Simulation summary

With HSE06 hybrid DFT, we obtain for V2S3Te in P3m1 a net moment of 0.42 μB per atom.
With PET-OMat-S (machine-learned potential), we obtain for In2GeSTe2 in P3m1 a shear modulus (Hill average) of 15.18 GPa, a Young's modulus (Hill average) of 39.89 GPa, an elastic constant C11 of 70.05 GPa, an elastic constant C12 of 31.97 GPa, an elastic constant C13 of 25.84 GPa and an elastic constant C33 of 36.29 GPa.
With HSE06 hybrid DFT, we obtain for zirconium mercury nitride (Zr2HgN) in Cmcm a lowest optical phonon at the zone centre (negative if imaginary) of 50.71 cm⁻¹.
Calculations on Ta2Ti2GeSi in P4mm (+0.75% shear strain between [110] and [001]) with r2SCAN meta-GGA (remark: without LO-TO splitting) yield a top optical phonon of 420 cm⁻¹.
Calculations on scandium magnesium oxide (Sc2MgO4) in R3m with r2SCAN meta-GGA yield an energy of formation of -3.52 eV per atom.
Calculations on HgMg5S4Te2 in R3 with r2SCAN meta-GGA yield a hole mass (harmonic mean over directions) of 0.866 m_e.
Calculations on VWS3Se in P3m1 with r²SCAN+D3(BJ)+SOC yield a net moment of 0.16 μB per atom.
With r2SCAN meta-GGA, we obtain for Pb4SnSe2Te3 in R3m (-1.5% biaxial strain in the (0001) plane) an energy relative to the unstrained cell of 3.372 meV/atom and a mean in-plane stress, positive in tension of -1.115 GPa.